Calculated properties

HSE06 + SOC gives the CdTe/CdxMg1−xTe (x = 0.5625) heterojunction, strained to CdTe (110) a CBO (Cd0.5625Mg0.4375Te relative to CdTe) of 0.379 eV, a VBO (CdTe relative to Cd0.5625Mg0.4375Te) of 0.282 eV, a calculated energy gap of CdTe of 1.27 eV and a calculated energy gap of Cd0.5625Mg0.4375Te of 1.93 eV. r²SCAN+rVV10 gives the Ca2N/1L-GaS junction a work per unit area to rigidly separate the interface of 1.31 J/m², a vertical separation dz at the interface of 2.30 Å, a WF of the contact of 3.61 eV and an E_vac(with sheet) − E_vac(without sheet) of 0.347 eV. r²SCAN+rVV10 gives Cmcm Sr2Ta2O7(010) on Fm-3m MgO(100) an ideal work of separation (W_sep) of 0.884 J/m², a shortest interatomic distance across the interface of 2.12 Å and an interface dipole of -0.172 eV. r²SCAN+rVV10 predicts that cubic KCl(100) on a cubic LiH(100) substrate, coincidence cell 2 has an ideal work of separation (W_sep) of 0.229 J/m², a shortest interatomic distance across the interface of 2.82 Å and an interface dipole of -0.712 eV.